Calculated properties

Task: estimate the GGA-PBE result for tetragonal LaSrTe2 (space group #129).
Answer: V/N 35.7 Å³/atom